formula & space group & case & theory & remark & result \\
\hline
CaCdCu4O6 & Pmm2, No. 25 & - & DFT (PBEsol) & - & DOS within ~0.4 eV of EF 0.287 states/eV per atom \\
AgInTe2 & C2/m & - & BEEF-vdW & - & DOS within ~0.4 eV of EF 0.528 states/eV per atom \\
HfTaGe & I4/mmm, No. 139 & - & DFT (PBEsol) & - & DOS within ~0.4 eV of EF 0.468 states/eV per atom \\
Ba2EuCaMg2 & I4/mmm, No. 139 & - & DFT (PBEsol) & not the ground state & DOS within ~0.4 eV of EF 1.899 states/eV per atom; degree of spin polarisation around EF 43.83 %; G_VRH 8.80 GPa; E_Hill 22.21 GPa; largest normal-mode wavenumber at the simulation cell's Brillouin-zone center 164.6 cm^-1; maximum spin magnetic moment on a single atom 7.035 μB \\
SnPbSi2 & R3m, No. 160 & - & DFT (r2SCAN) & - & DOS within ~0.4 eV of EF 0.182 states/eV per atom; G_VRH 25.99 GPa; E_Hill 66.95 GPa; elastic constant C11 86.91 GPa; elastic constant C12 35.25 GPa; elastic constant C13 32.41 GPa \\
RuPtCuAl3 & I4/mmm, No. 139 & - & LAK & - & DOS within ~0.4 eV of EF 0.219 states/eV per atom \\
SrRu2GeAs & I4mm & - & DFT (LDA) & - & DOS within ~0.4 eV of EF 0.483 states/eV per atom \\
ZrTaB4 & P6/mmm, No. 191 & (2+2) SL & r2SCAN+rVV10 & - & DOS within ~0.4 eV of EF 0.185 states/eV per atom \\
Ti4Cd & Fmmm & - & optPBE-vdW & - & DOS within ~0.4 eV of EF 1.202 states/eV per atom \\
TiZr3Pd2 & P4mm, No. 99 & - & TM & - & DOS within ~0.4 eV of EF 0.776 states/eV per atom \\
AlAg & Pmmn & - & hybrid DFT (HSE06) & - & DOS within ~0.4 eV of EF 0.205 states/eV per atom \\
SrCoCu2O4 & P4/mmm, No. 123 & - & DFT (PBEsol) & - & DOS within ~0.4 eV of EF 0.536 states/eV per atom; degree of spin polarisation around EF -71.47 %; largest normal-mode wavenumber at the simulation cell's Brillouin-zone center 591.5 cm^-1; maximum spin magnetic moment on a single atom 1.278 μB \\
Nb3IrNi2 & P4/mmm, No. 123 & - & HISS & - & DOS within ~0.4 eV of EF 0.625 states/eV per atom \\
Si2GeP4 & Imma, No. 74 & - & hybrid DFT (HSE06) & - & DOS within ~0.4 eV of EF 0.272 states/eV per atom; G_VRH 37.89 GPa; E_Hill 101.8 GPa; largest normal-mode wavenumber at the simulation cell's Brillouin-zone center 457.6 cm^-1; formation energy referenced to the Fd-3m phases of Ge3P4 and Si3P4 33.39 meV per atom; VRH Poisson's ratio 0.343 \\
CaMgAu2Ga & F222, No. 22 & - & hybrid DFT (HSE06) & - & DOS within ~0.4 eV of EF 0.378 states/eV per atom; largest normal-mode wavenumber at the simulation cell's Brillouin-zone center 263.2 cm^-1 \\
Hf2MoC3 & C2/m, No. 12 & - & BEEF-vdW & - & DOS within ~0.4 eV of EF 0.250 states/eV per atom \\
Hf3ZrSe5Te3 & P3m1, No. 156 & using the Hf3TiSe5Te3 cell parameters & MS2 & - & DOS within ~0.4 eV of EF 0.236 states/eV per atom \\
Al2Pt & I4/mcm, No. 140 & using the Al2Cu cell parameters & HISS & - & DOS within ~0.4 eV of EF 0.254 states/eV per atom \\
VCr & C2/c & - & DFT (LDA) & - & DOS within ~0.4 eV of EF 0.876 states/eV per atom \\
RuIr3 & P4/mmm, No. 123 & using the FeIr3 cell parameters & PBEsol+SOC & - & DOS within ~0.4 eV of EF 0.876 states/eV per atom \\
Ce2Co2Si5Ge & Amm2 & - & DFT (PBEsol) & - & DOS within ~0.4 eV of EF 1.488 states/eV per atom; G_VRH 74.32 GPa; E_Hill 187.6 GPa; largest normal-mode wavenumber at the simulation cell's Brillouin-zone center 425.4 cm^-1; formation energy referenced to the I4mm phases of CeCoGe3 and CeCoSi3 0.186 meV per atom; VRH Poisson's ratio 0.262 \\
AlInGa2N2As2 & Pm, No. 6 & - & DFT (PBEsol) & - & DOS within ~0.4 eV of EF 0.041 states/eV per atom; G_VRH 48.71 GPa; E_Hill 126.3 GPa; largest normal-mode wavenumber at the simulation cell's Brillouin-zone center 588.3 cm^-1; formation energy referenced to the Pmc21 phases of InGaNAs and AlGaNAs 24.65 meV per atom; VRH Poisson's ratio 0.297 \\
In2AlN2P & P3m1, No. 156 & - & hybrid DFT (HSE06) & - & DOS within ~0.4 eV of EF 0.035 states/eV per atom \\
MnFeCo2Ni6 & Pm, No. 6 & - & AM05 & - & DOS within ~0.4 eV of EF 1.347 states/eV per atom; degree of spin polarisation around EF -39.91 %; maximum spin magnetic moment on a single atom 2.411 μB \\
GdSc4 & I4/mmm, No. 139 & - & hybrid DFT (HSE06) & - & DOS within ~0.4 eV of EF 0.930 states/eV per atom; degree of spin polarisation around EF 9.73 %; maximum spin magnetic moment on a single atom 7.524 μB \\
Ir4In4AlB & C2/m & - & DFT (PBEsol) & - & DOS within ~0.4 eV of EF 0.345 states/eV per atom; G_VRH 67.77 GPa; E_Hill 178.8 GPa; largest normal-mode wavenumber at the simulation cell's Brillouin-zone center 670.1 cm^-1; VRH Poisson's ratio 0.319; longitudinal wave velocity of the polycrystalline aggregate 4.484 km/s \\
BaZnCu2 & C2/m, No. 12 & - & TM & doubtful & DOS within ~0.4 eV of EF 0.554 states/eV per atom \\
Mg3NiPd2 & P4/mmm, No. 123 & - & optB86b-vdW & - & DOS within ~0.4 eV of EF 0.376 states/eV per atom \\
HfNb2O4 & I41/amd, No. 141 & using the HfV2O4 cell parameters & HISS & - & DOS within ~0.4 eV of EF 0.230 states/eV per atom \\
dipalladium silicide & P4/nmm, No. 129 & - & r2SCAN+SOC & - & DOS within ~0.4 eV of EF 0.160 states/eV per atom \\
cubic AuCaBi & - & - & DFT (r2SCAN) & - & DOS within ~0.4 eV of EF 0.117 states/eV per atom \\
Ti6Te3Se & Amm2, No. 38 & - & r2SCAN+D3(BJ) & - & DOS within ~0.4 eV of EF 0.706 states/eV per atom; largest normal-mode wavenumber at the simulation cell's Brillouin-zone center 319.7 cm^-1; formation energy referenced to the I4/mmm phases of Ti3Te2 and Ti3Se2 8.234 meV per atom \\